Relaxed structures from a DFT study of these cases:
- interstitial H in TiTaN2 (I41/amd)
- a neutral N vacancy in TiTaN2 (I41/amd)
- H trapped at a vacancy of N in TiTaN2 (I41/amd)
- a neutral Ta vacancy in TiTaN2 (I41/amd); reconstructed, with one Ti atom moved from its own site to a site of Ta
- H trapped at a vacancy of Ta in TiTaN2 (I41/amd)
- a neutral Ti vacancy in TiTaN2 (I41/amd)
- H trapped at a vacancy of Ti in TiTaN2 (I41/amd)
- H migration by the interstitial mechanism in TiTaN2 (I41/amd)

They can include metastable forms, forms that only their symmetry keeps from distorting, and reference structures, such as a clean host or a free molecule. Many lattices were held, and may come from another functional. Learned potentials proposed many of the starting structures, and made any amorphous part.

A supercell (1 H, 64 N, 32 Ta and 32 Ti atoms), relaxed in r2SCAN:
129
Lattice="-8.6537 -8.6537 0 8.6537 -8.6537 0 0 -8.6537 8.6664" pbc="T T T"
Ta -2.168 -15.164 0.044
Ta 2.157 -15.099 0.008
Ti -4.305 -12.935 0.021
N -4.348 -10.771 0.026
N -0.012 -10.766 0.004
N 4.337 -10.839 0.005
Ti 4.29 -8.666 0.015
N -6.487 -8.623 0.019
Ti 0.018 -8.577 0.004
N -0.016 -6.462 0.049
N -2.169 -4.301 0.018
Ti -0.018 -12.944 0.078
Ta -2.187 -10.893 0.053
Ta 2.169 -10.87 0.052
N -4.337 -6.5 0.07
Ta 2.158 -6.533 0.051
N -0.003 -2.218 0.052
N -0.003 -17.285 2.073
Ta 2.165 -12.954 2.125
N 4.318 -12.95 2.141
Ta -2.165 -12.895 2.119
Ti 0.002 -10.884 2.136
Ti -4.294 -10.837 2.137
N 4.335 -8.689 2.126
Ta -2.175 -8.641 2.146
Ta 2.163 -8.585 2.116
Ti 0.042 -6.482 2.136
Ta 2.148 -4.349 2.134
Ti -0.003 -19.386 2.214
Ta -2.152 -17.308 2.208
Ta 2.147 -17.346 2.217
Ti -0.01 -15.193 2.183
N -2.178 -15.096 2.191
N 2.155 -15.148 2.187
Ti 4.321 -15.093 2.196
N -4.329 -13.015 2.156
N -0.002 -13.048 2.168
Ta 6.468 -13.039 2.214
N -6.481 -10.849 2.157
N -2.145 -10.759 2.245
N 2.145 -10.766 2.222
Ti 4.295 -10.81 2.184
N 6.479 -10.842 2.155
N -0.003 -8.677 2.169
N -4.341 -8.646 2.165
Ti 4.308 -6.55 2.173
N -2.155 -6.52 2.152
N 2.172 -6.46 2.248
N -0.015 -4.299 2.166
N -0.101 -6.604 4.217
N 0.015 -19.507 4.329
Ti 2.197 -19.376 4.31
Ta -4.298 -17.259 4.301
Ta -0.021 -17.301 4.281
Ti -2.178 -15.233 4.276
Ti 2.203 -15.168 4.312
N 4.33 -15.203 4.285
N -4.354 -15.107 4.34
N 0.01 -15.119 4.345
Ti 6.451 -15.062 4.331
N -2.156 -13.01 4.34
N 2.17 -13.008 4.343
N -6.431 -12.86 4.28
Ta -0.009 -12.93 4.311
N -4.314 -10.854 4.264
N -0.019 -10.824 4.296
Ti 2.144 -10.847 4.335
N 4.317 -10.807 4.331
Ti 6.482 -10.799 4.291
N 2.173 -8.651 4.338
N -2.18 -8.629 4.34
N -2.156 -17.352 4.423
Ta 4.3 -17.381 4.386
N 2.133 -17.259 4.39
Ta -4.307 -12.971 4.351
Ta 4.349 -13.007 4.355
N 6.524 -12.919 4.372
Ti -2.179 -10.815 4.377
Ta 0.001 -8.724 4.384
Ti 2.107 -6.488 4.363
Ta 0.012 -4.382 4.363
H -7.539 -14.061 5.41
Ta 0.024 -23.709 6.441
N -2.132 -15.102 6.395
Ta 4.317 -15.094 6.443
N 2.161 -10.832 6.446
Ta 0.006 -19.462 6.488
N 2.156 -19.494 6.491
N -2.161 -19.437 6.499
Ta 4.31 -19.412 6.46
N -4.347 -17.355 6.493
N 0.002 -17.327 6.497
Ti 2.208 -17.318 6.484
N -6.397 -15.267 6.548
Ta -4.26 -15.185 6.541
N 6.507 -15.163 6.499
N 2.146 -15.129 6.501
Ti -6.522 -13.007 6.488
N -4.346 -12.975 6.514
Ti -2.171 -13.012 6.54
N 0.007 -12.984 6.498
Ti 6.442 -12.979 6.457
Ti 2.183 -12.927 6.529
N -2.179 -10.884 6.472
Ta 4.336 -10.87 6.518
Ta -0.011 -10.777 6.505
Ti -2.15 -8.73 6.493
Ti 2.127 -8.73 6.528
N -0.008 -8.568 6.529
N -0.094 -21.548 6.622
Ti -2.189 -17.212 6.563
N 4.357 -17.245 6.564
Ta -0.022 -15.191 6.553
N 4.313 -12.989 6.553
N -2.162 -21.69 8.597
N 2.135 -21.637 8.601
Ta 6.506 -19.414 8.63
N 2.153 -17.362 8.601
Ti -4.327 -17.272 8.637
Ta -2.18 -15.138 8.604
Ti -4.356 -13.029 8.639
Ti 0.018 -13.018 8.643
N 2.178 -12.993 8.636
Ta 2.144 -10.794 8.631
Ti 0.008 -8.723 8.612
N -0.002 -23.801 8.652
N -2.155 -17.348 8.659
N 6.48 -17.281 8.663
N 4.323 -15.128 8.663

A supercell (1 H, 64 N, 32 Ta and 32 Ti atoms), relaxed in r2SCAN:
129
Lattice="-8.6537 -8.6537 0 8.6537 -8.6537 0 0 -8.6537 8.6664" pbc="T T T"
N -2.176 -12.95 0.014
N -4.31 -10.805 0.01
Ta 6.458 -10.84 0.012
Ti -4.366 -8.603 0.001
N 2.162 -8.625 0.004
Ta -2.166 -6.521 0.049
Ta 2.164 -6.461 0.014
N 4.329 -6.517 0.022
N -4.324 -6.435 0.016
Ti 0.024 -4.31 0.046
Ti 4.295 -4.343 0.018
N 0.004 -15.1 0.064
N 2.17 -13.004 0.072
N 0.028 -10.866 0.055
N 4.306 -10.808 0.059
Ta 2.161 -2.241 0.07
N 0 -17.308 2.15
N -2.157 -15.15 2.143
N -4.344 -13.013 2.132
N -4.319 -8.668 2.146
N 0.013 -8.663 2.093
N 4.323 -8.658 2.108
Ta -6.489 -8.617 2.117
Ta -2.147 -8.637 2.135
Ti -4.304 -6.498 2.136
N 0.025 -4.366 2.131
Ta -2.151 -4.292 2.135
Ta 2.179 -4.289 2.051
Ta -2.168 -17.318 2.189
Ti 0.005 -15.127 2.175
N 2.176 -15.146 2.181
Ta -2.203 -12.988 2.209
N -0.025 -12.956 2.165
Ta 2.145 -13.015 2.178
N 4.325 -12.972 2.159
N -6.503 -10.777 2.237
Ti -4.355 -10.84 2.166
N -2.178 -10.812 2.18
Ti -0.016 -10.77 2.193
N 2.168 -10.84 2.168
Ti 4.357 -10.785 2.182
N 6.503 -10.807 2.194
Ta 2.163 -8.659 2.214
N -2.171 -6.459 2.22
Ti -0.027 -6.547 2.189
N 2.158 -6.463 2.159
Ti 4.335 -6.529 2.197
Ti 0.008 -2.189 2.156
Ti 2.219 -6.767 4.209
N 0.011 -19.492 4.312
Ti -2.137 -19.41 4.316
Ti 2.149 -19.376 4.33
N 2.167 -17.262 4.331
N -0.025 -15.189 4.274
N 4.316 -15.181 4.288
N -4.332 -15.088 4.325
Ti -2.187 -15.13 4.313
N -6.462 -12.927 4.291
Ta -4.213 -12.908 4.3
N 2.195 -12.949 4.337
Ta 8.476 -12.935 4.257
Ti -2.212 -10.874 4.313
N -4.36 -10.792 4.323
N -0.021 -10.819 4.304
Ti 2.163 -10.817 4.324
N 4.335 -10.835 4.308
Ta -4.301 -8.672 4.338
N -2.153 -8.677 4.349
Ta -0.008 -8.611 4.294
Ta 4.306 -8.633 4.311
Ti -2.141 -6.508 4.305
N 0.052 -6.432 4.334
Ta -0.016 -17.366 4.359
N -2.185 -17.269 4.366
Ti 2.124 -15.104 4.364
N -2.078 -13.004 4.384
Ta 0.049 -13.011 4.38
Ta 4.334 -13.036 4.37
N 6.42 -12.963 4.367
N 2.145 -8.788 4.426
H -6.789 -13.648 4.951
N 2.16 -19.454 6.432
N 6.516 -15.153 6.406
Ta 0.016 -15.075 6.438
N -6.506 -15.035 6.387
Ti 2.126 -13.022 6.431
N 0.029 -21.621 6.466
N -2.178 -19.523 6.467
Ta 4.339 -19.476 6.527
Ta -0.021 -19.431 6.52
Ti 2.154 -17.361 6.506
N -4.307 -17.34 6.513
Ti -2.132 -17.339 6.478
N 4.318 -17.28 6.511
Ti -6.479 -17.234 6.548
N 0.014 -17.237 6.525
Ti 6.48 -17.246 6.531
Ta -8.638 -15.176 6.538
Ta -4.376 -15.212 6.507
N 2.191 -15.184 6.497
N -2.171 -15.142 6.501
Ta 4.364 -15.091 6.485
Ti 6.491 -13.051 6.545
N -4.334 -13.015 6.492
Ti -2.191 -12.94 6.481
Ta 0.018 -10.859 6.468
N -2.146 -10.771 6.474
N 2.169 -10.82 6.514
Ta 4.322 -10.801 6.483
N 0 -8.694 6.493
N -0.03 -12.967 6.579
N 4.311 -12.941 6.555
Ti 2.211 -21.505 6.738
N 2.157 -13.003 8.546
Ti 0.029 -25.877 8.646
Ti -0.006 -21.644 8.633
Ti 4.351 -21.58 8.644
Ta 2.166 -19.445 8.626
N -6.498 -17.39 8.629
Ti -0.028 -17.384 8.63
N -2.193 -17.295 8.607
Ti 4.349 -17.35 8.63
Ta -6.483 -15.207 8.628
Ta 6.494 -15.135 8.592
N -2.144 -13.01 8.617
Ta -2.121 -19.424 8.664
N 6.514 -17.314 8.665
N -0.001 -15.164 8.658
N -0.013 -10.781 8.665

A supercell (1 H, 64 N, 32 Ta and 32 Ti atoms), relaxed in r2SCAN:
129
Lattice="-8.6537 -8.6537 0 8.6537 -8.6537 0 0 -8.6537 8.6664" pbc="T T T"
N 0.08 -15.136 0.01
N -2.217 -13.05 0.011
Ti -4.426 -12.702 0.015
N -0.005 -10.773 0.027
Ta 2.142 -10.768 0.036
N -4.3 -10.671 0.05
N -2.133 -8.655 0
Ti 8.612 -8.689 0.043
N -0.092 -6.481 0.038
Ta 2.062 -6.538 0.027
N 4.298 -6.535 0.023
N 0.016 -2.193 0.008
Ta -1.966 -15.207 0.066
Ta 6.508 -10.739 0.06
Ti 4.327 -8.74 0.06
N -4.372 -6.512 0.066
N 0.02 -17.26 2.146
N -4.3 -12.989 2.087
N 0.016 -12.974 2.086
Ti 4.348 -10.751 2.136
Ti 8.611 -10.776 2.148
N -4.321 -8.662 2.148
Ta 2.154 -8.666 2.106
Ta 6.502 -8.714 2.126
Ti 0.068 -6.501 2.12
Ta -2.19 -4.365 2.132
Ta 2.186 -17.285 2.179
N -2.188 -15.172 2.192
Ti -0.023 -15.09 2.211
N 2.159 -15.144 2.189
Ta -2.137 -12.956 2.196
Ta 2.163 -13.001 2.17
N 4.313 -12.952 2.161
Ta -6.473 -12.923 2.159
Ti -4.352 -10.864 2.206
Ti 0.014 -10.86 2.189
N 6.478 -10.879 2.241
N -6.523 -10.772 2.177
N -2.17 -10.782 2.152
N 2.182 -10.834 2.215
N -0.011 -8.673 2.175
Ta -2.171 -8.599 2.174
N 4.331 -8.586 2.155
Ti -4.312 -6.489 2.15
N -2.133 -6.478 2.178
N 2.187 -6.469 2.208
N -0.005 -4.313 2.177
Ti -4.355 -15.091 2.261
N 4.355 -15.064 4.195
N -0.001 -19.46 4.29
N -2.17 -17.27 4.346
Ta -0.017 -17.333 4.312
N 0.02 -15.166 4.348
Ti 2.218 -15.163 4.33
Ti -2.164 -15.061 4.283
Ta -4.325 -12.986 4.276
Ta -0.035 -12.995 4.282
N 6.489 -12.994 4.344
Ti -2.159 -10.854 4.302
Ti -6.498 -10.835 4.312
N -4.329 -10.787 4.318
N 0 -10.807 4.309
Ti 2.168 -10.811 4.349
N 4.335 -10.808 4.304
N -2.168 -8.703 4.33
Ta 4.328 -8.692 4.306
N 2.171 -8.641 4.316
Ti 2.123 -6.479 4.341
N -0.029 -6.447 4.258
Ta 0.016 -21.587 4.404
Ti -2.152 -19.463 4.358
N 2.144 -17.33 4.36
Ta 4.309 -17.249 4.357
N -4.335 -15.165 4.373
N -6.477 -12.984 4.352
N -2.184 -12.955 4.415
N 2.137 -12.989 4.364
Ta 4.31 -12.913 4.381
Ta 0.013 -8.62 4.4
Ti -2.175 -6.539 4.357
Ta 4.269 -15.274 6.285
N -2.125 -15.174 6.431
Ti -2.122 -8.646 6.428
Ta -0.009 -6.55 6.437
Ti -2.176 -21.552 6.521
Ti 2.106 -21.638 6.488
Ta -0.007 -19.516 6.488
N 2.156 -19.479 6.487
N -2.171 -19.406 6.452
N -4.348 -17.295 6.489
Ti -2.173 -17.293 6.543
N 0.002 -17.315 6.504
Ti 2.184 -17.32 6.476
N -6.465 -15.138 6.475
Ta 0.024 -15.117 6.542
N 2.156 -15.128 6.487
N 6.452 -15.126 6.526
Ti -2.164 -13.045 6.546
N -4.348 -12.949 6.489
N 0.012 -12.95 6.49
Ti 2.21 -12.911 6.516
Ta 4.322 -10.854 6.509
Ta -4.337 -10.805 6.479
N -2.17 -10.84 6.501
Ta -0.004 -10.783 6.481
N 2.159 -10.772 6.473
Ti 2.115 -8.639 6.48
N -0.033 -21.699 6.559
N 4.357 -17.355 6.564
Ta -4.276 -15.09 6.556
N 4.338 -13.081 6.566
N -0.004 -8.667 6.599
H 4.787 -14.456 8.148
Ti -0.023 -21.577 8.636
N 2.175 -21.589 8.641
Ta -2.146 -19.523 8.62
Ti -4.316 -17.267 8.628
N 2.207 -17.305 8.583
N 6.46 -17.282 8.583
Ta -2.238 -15.111 8.635
Ti -4.289 -13.042 8.65
N 2.144 -13.037 8.646
N -2.134 -12.919 8.64
Ta 2.161 -23.762 8.657
N 4.328 -19.522 8.664
N -6.498 -17.302 8.651
Ti 0.068 -17.255 8.653
Ti 0.022 -13.013 8.658
Ta 2.182 -10.847 8.654

A supercell (1 H, 64 N, 32 Ta and 32 Ti atoms), relaxed in r2SCAN:
129
Lattice="-8.6537 -8.6537 0 8.6537 -8.6537 0 0 -8.6537 8.6664" pbc="T T T"
N 0.033 -15.183 0.046
Ta -2.144 -15.041 0.048
Ti -4.287 -12.993 0.046
N -0.003 -10.859 0.002
Ta -2.143 -10.788 0.031
Ta 2.132 -10.74 0.042
N -6.49 -8.688 0.009
Ti 0.056 -8.673 0.039
Ti 4.315 -8.718 0.006
N 6.558 -8.539 0.043
Ta 2.146 -6.445 0.05
N -2.169 -4.328 0.004
N -0.037 -2.114 0.034
N 4.245 -10.952 0.113
N -4.317 -6.467 0.081
N -4.331 -8.671 2.041
Ti -4.348 -15.071 2.141
Ti -0.04 -15.138 2.141
Ta -2.162 -13.051 2.092
Ta 2.161 -12.965 2.142
N 4.329 -13.026 2.149
N -4.318 -12.899 2.142
N -6.489 -10.805 2.146
Ti 0.015 -10.767 2.138
N 6.488 -10.777 2.143
Ta 2.154 -8.738 2.096
N -0.023 -8.6 2.142
N -2.147 -6.458 2.149
N 0.003 -4.343 2.09
Ta -2.153 -17.312 2.163
N 0.016 -17.324 2.165
Ta 2.185 -17.257 2.206
N -2.193 -15.189 2.235
N 2.158 -15.106 2.152
N -0.003 -12.957 2.156
Ta 6.49 -12.918 2.226
N -2.158 -10.853 2.183
N 2.171 -10.855 2.241
Ti 4.325 -10.843 2.179
Ti -4.325 -10.744 2.204
Ta -2.196 -8.648 2.199
N 4.325 -8.64 2.151
Ti -4.313 -6.584 2.224
N 2.171 -6.555 2.199
Ti 0.035 -6.445 2.18
Ta 2.173 -4.352 2.169
Ti 0.004 -2.235 2.196
Ta -4.311 -8.663 4.245
N -0.01 -19.438 4.315
Ta -4.329 -17.263 4.35
N -2.165 -17.345 4.343
N -4.308 -15.16 4.318
Ti 2.136 -15.21 4.321
Ti -6.485 -15.073 4.277
N 0.006 -15.078 4.253
N 4.31 -15.107 4.318
Ta -4.346 -13.039 4.295
N -2.165 -12.964 4.306
N 2.179 -13.02 4.334
Ti 6.479 -10.897 4.297
Ti -6.501 -10.8 4.293
N 0.008 -10.82 4.294
Ti -2.176 -10.731 4.277
N 4.335 -10.745 4.275
Ta -0.008 -8.698 4.304
N 2.159 -8.643 4.323
Ti -2.17 -6.506 4.295
N -0.002 -6.512 4.337
Ta -0.006 -4.334 4.287
N 2.173 -17.34 4.368
Ta -0.001 -17.246 4.386
Ti -2.121 -15.149 4.356
N 6.492 -13.041 4.395
N -6.503 -12.931 4.381
Ta 0.012 -12.931 4.378
Ta 4.339 -12.906 4.351
N -4.331 -10.845 4.364
Ti 2.192 -10.838 4.373
N -2.161 -8.612 4.409
N 4.244 -17.215 6.416
N -6.514 -15.164 6.403
Ta 0.007 -15.225 6.434
N -2.075 -10.914 6.37
Ta 4.317 -10.895 6.439
Ta -0.012 -23.734 6.544
N 0.015 -21.587 6.488
N 2.187 -19.481 6.496
N -2.177 -19.443 6.478
Ta -0.007 -19.449 6.482
Ti -6.497 -17.257 6.534
N -4.316 -17.334 6.505
Ti 2.099 -17.3 6.46
Ti -2.134 -17.234 6.468
N 6.492 -15.171 6.498
Ta -4.354 -15.117 6.533
N -2.175 -15.108 6.453
N 2.168 -15.109 6.496
Ta 4.345 -15.119 6.471
Ti -6.463 -13.058 6.54
Ti -2.158 -12.997 6.5
N -0.014 -13.047 6.537
Ti 6.491 -12.984 6.483
N -4.311 -12.924 6.484
Ti 2.127 -12.9 6.479
Ta 0.054 -10.853 6.496
N 2.194 -10.734 6.463
Ti -2.161 -8.724 6.539
N -0.006 -8.645 6.486
Ta 4.371 -19.403 6.561
N -0.021 -17.345 6.588
N 4.31 -13.008 6.555
H 5.405 -18.368 7.603
Ti -0.04 -21.706 8.643
N -2.169 -21.55 8.575
N -2.155 -17.318 8.65
Ti -4.351 -17.22 8.605
N 2.193 -17.238 8.578
Ta -6.457 -15.16 8.61
Ta -2.179 -15.179 8.616
Ti -4.342 -13.036 8.616
N 2.19 -12.993 8.631
Ti 0.015 -12.907 8.634
Ta 2.139 -10.872 8.62
Ta -2.195 -10.818 8.621
Ti 0.018 -8.641 8.613
N 2.136 -21.606 8.651
N -4.327 -19.448 8.657
N 4.334 -15.18 8.658
N -0.015 -15.129 8.652

A supercell (1 H, 63 N, 32 Ta and 32 Ti atoms), relaxed in r2SCAN:
128
Lattice="-8.6537 -8.6537 0 8.6537 -8.6537 0 0 -8.6537 8.6664" pbc="T T T"
N 0.013 -15.207 0.037
N 2.14 -12.968 0.011
N -2.152 -12.928 0.031
N -4.368 -10.823 0.003
N 0.015 -10.816 0.004
Ta 2.2 -10.843 0.016
N 4.426 -10.79 0.03
Ti 4.278 -8.674 0.004
Ti -4.277 -8.647 0.041
N -4.326 -6.461 0.022
N 4.334 -6.518 0.024
Ti 0.008 -4.216 0.004
Ta -2.027 -2.158 0.013
H 0.021 -2.16 0.048
Ta 2.055 -2.157 0.01
Ti 0.035 -8.622 0.067
Ta -2.169 -6.578 0.066
Ta 2.158 -6.562 0.071
N -2.169 -15.18 2.144
N -4.342 -12.967 2.117
N 0.007 -12.978 2.065
N 4.36 -13.009 2.149
Ti 4.264 -10.83 2.104
N -4.373 -8.697 2.118
Ta 6.536 -8.721 2.132
Ta -2.201 -8.581 2.143
Ta 2.188 -8.573 2.104
Ti 0.027 -6.534 2.143
Ta -2.125 -4.257 2.107
Ta 2.129 -4.299 2.119
Ti 0.006 -2.161 2.064
N 0 -17.262 2.184
N 2.182 -15.171 2.152
Ti -0.002 -15.056 2.206
Ta -2.167 -13.001 2.241
Ta 2.188 -12.981 2.221
Ti 0.009 -10.899 2.203
N -6.452 -10.838 2.217
Ti -4.274 -10.83 2.182
N -2.132 -10.785 2.162
N 2.132 -10.77 2.186
N 6.458 -10.819 2.232
Ta -6.539 -8.718 2.174
N -0.01 -8.713 2.156
N 4.357 -8.65 2.184
Ti -4.273 -6.553 2.186
Ti 4.293 -6.458 2.155
N -2.121 -6.409 2.226
N 0 -4.354 2.185
N 2.157 -6.431 2.256
N -0.004 -19.53 4.239
N -2.156 -17.25 4.308
N 2.194 -17.266 4.341
N -4.32 -15.157 4.292
N 0.001 -15.16 4.319
Ti -2.176 -15.082 4.31
Ti 2.177 -15.111 4.3
N 4.33 -15.131 4.317
N -6.463 -12.962 4.334
Ta -4.274 -12.97 4.308
Ta 0 -12.951 4.267
N 6.482 -12.972 4.335
Ti -2.166 -10.906 4.272
Ti 2.189 -10.888 4.295
N -4.342 -10.794 4.348
N 4.348 -10.84 4.264
N 2.16 -8.683 4.328
Ta -4.285 -8.618 4.282
Ta 0.008 -8.622 4.302
Ti -2.169 -6.52 4.319
N 0.004 -6.495 4.3
Ta 0.01 -21.679 4.399
Ti -2.131 -19.418 4.399
Ti 2.121 -19.425 4.355
Ta 0.02 -17.364 4.401
Ta -4.337 -17.342 4.411
Ti -6.474 -15.15 4.37
N -2.127 -12.994 4.445
N 2.133 -13.002 4.412
Ta 4.29 -12.993 4.356
N 0.006 -10.788 4.384
N -2.141 -8.703 4.365
Ta 0.018 -19.373 6.449
Ti -2.203 -17.316 6.434
Ti 2.117 -17.301 6.445
N 6.487 -15.217 6.421
Ta -0.027 -23.755 6.502
N 0.006 -21.553 6.536
N -2.14 -19.522 6.508
N 2.158 -19.49 6.487
Ta -4.302 -19.402 6.463
Ti -6.449 -17.322 6.514
N 4.328 -17.317 6.491
N -6.511 -15.178 6.461
Ta -4.328 -15.163 6.477
Ta 0.027 -15.183 6.477
N -2.153 -15.129 6.505
N 2.185 -15.133 6.505
Ta 4.344 -15.126 6.509
Ti 6.506 -13.081 6.527
Ti -6.488 -13.03 6.511
N -4.322 -13.013 6.503
N 0.005 -13.012 6.484
Ti 2.18 -12.951 6.528
N 4.346 -12.933 6.527
N -2.185 -10.79 6.456
N 2.187 -10.811 6.461
N 0.027 -8.633 6.492
Ta 4.296 -19.508 6.556
N -4.321 -17.279 6.605
N -0.046 -17.278 6.599
Ti 6.521 -17.324 6.571
Ti -2.166 -12.912 6.558
Ta 0.005 -10.834 6.633
Ta -2.144 -23.725 8.603
Ti -0.01 -21.68 8.601
Ti 4.287 -21.571 8.646
N -2.123 -17.351 8.604
N 2.153 -17.363 8.576
Ta -6.483 -15.099 8.622
N -2.186 -13.028 8.637
N 2.192 -13.022 8.633
Ti 4.361 -13.017 8.641
Ta -2.167 -19.457 8.664
N -6.462 -17.277 8.662
N 6.466 -17.264 8.659
N -0.006 -15.081 8.663
Ti 0.005 -8.775 8.652

A supercell (1 H, 64 N, 31 Ta and 32 Ti atoms), relaxed in r2SCAN:
128
Lattice="-8.6537 -8.6537 0 8.6537 -8.6537 0 0 -8.6537 8.6664" pbc="T T T"
N -0.002 -15.167 0.014
Ta 2.155 -15.071 0.027
Ti -4.293 -12.986 0.026
N -4.387 -10.816 0.026
Ta -2.214 -10.818 0.042
N -0.018 -10.817 0.032
Ta 2.173 -10.815 0.001
N 4.388 -10.817 0.026
Ti -4.293 -8.647 0.026
Ta 2.156 -6.562 0.025
N -4.326 -6.486 0.006
N -0.002 -6.467 0.014
N 4.328 -6.494 0.007
Ta 6.497 -6.534 0.031
Ta -2.157 -6.446 0.033
Ta 2.083 -2.163 0.043
Ti -0.013 -4.245 0.053
Ti -0.013 -0.08 0.053
Ta -2.131 -17.207 2.11
N -4.386 -12.996 2.134
N 0.002 -12.959 2.148
Ta 2.183 -13.036 2.103
Ti 4.251 -10.816 2.096
N 0.004 -8.675 2.148
N -4.386 -8.639 2.134
Ta 2.185 -8.6 2.104
Ta -2.131 -4.427 2.11
Ta 2.067 -17.389 2.17
N -0.02 -17.275 2.156
N 2.16 -15.212 2.208
N -2.166 -15.062 2.213
Ti -0.012 -15.11 2.193
Ti 4.338 -15.093 2.15
Ta -2.189 -12.925 2.171
N 4.354 -12.947 2.181
N -6.44 -10.816 2.184
Ti -4.24 -10.818 2.172
N -2.088 -10.816 2.206
Ti 0.034 -10.818 2.174
N 2.164 -10.818 2.199
N 6.563 -10.817 2.166
H 7.591 -10.817 2.182
Ta -2.187 -8.707 2.171
N 4.355 -8.687 2.181
N -2.166 -6.572 2.216
Ti -0.016 -6.522 2.194
Ti 4.335 -6.541 2.152
N 2.157 -6.422 2.207
N -0.019 -4.358 2.156
Ta 2.068 -4.244 2.171
Ta 0.004 -21.515 4.333
N -0.035 -19.471 4.256
Ti 2.068 -19.471 4.269
Ta 0.005 -17.426 4.334
N -2.177 -17.308 4.318
Ti -2.167 -15.151 4.339
N 0 -15.216 4.286
N 4.321 -15.188 4.292
N -4.332 -15.099 4.291
Ti 2.162 -15.073 4.34
Ti 6.487 -15.136 4.339
N 6.477 -12.979 4.318
Ta -4.274 -12.94 4.303
N 2.138 -12.939 4.301
N -4.379 -10.817 4.325
Ti -2.183 -10.818 4.298
N 0.006 -10.817 4.284
N 4.36 -10.816 4.278
Ta -4.273 -8.693 4.303
N 2.137 -8.694 4.302
Ti 2.163 -6.561 4.339
N 0.001 -6.417 4.286
Ti -2.138 -19.47 4.425
Ta -4.365 -17.269 4.405
N 2.18 -17.29 4.363
N -6.474 -12.998 4.363
N -2.141 -12.98 4.387
Ta -0.012 -13.03 4.367
Ta 4.289 -13.018 4.405
Ti 2.193 -10.817 4.394
N -2.142 -8.654 4.387
Ta -0.013 -8.604 4.366
N 2.172 -19.471 6.448
Ta -0.01 -15.076 6.442
Ta -0.009 -6.558 6.443
N -0.024 -21.669 6.514
Ti 2.149 -21.646 6.521
Ta -4.307 -19.471 6.486
N -2.137 -19.471 6.537
Ta 0.028 -19.47 6.489
Ta 4.316 -19.47 6.547
Ti -6.456 -17.289 6.458
Ti -2.207 -17.32 6.473
N -0.024 -17.271 6.514
Ti 2.148 -17.295 6.521
N 4.329 -17.278 6.5
Ti 6.507 -17.302 6.546
Ta -4.327 -15.206 6.475
N 2.16 -15.156 6.488
N -6.494 -15.132 6.489
N -2.17 -15.148 6.493
Ta 4.327 -15.082 6.477
N 6.484 -15.139 6.492
N -4.324 -13.009 6.5
Ti -2.147 -12.985 6.545
Ti 2.197 -12.998 6.458
Ti 6.446 -12.967 6.474
N -2.194 -10.817 6.456
Ta -0.051 -10.817 6.461
N 2.147 -10.817 6.521
N -4.336 -17.345 6.588
N 0.027 -12.941 6.566
N 4.318 -12.943 6.588
N 0.027 -8.693 6.565
N -2.138 -21.655 8.641
Ti 0.027 -21.633 8.644
N 2.161 -21.584 8.607
N 2.16 -17.355 8.607
N 6.467 -17.359 8.633
N -2.138 -17.287 8.641
Ti 0.026 -17.309 8.644
N -2.186 -12.928 8.633
Ti -2.079 -10.816 8.595
Ti 4.294 -21.617 8.66
N -6.493 -17.276 8.651
Ti 4.294 -17.325 8.66
N 2.16 -13.011 8.651
N -0.019 -10.817 8.658
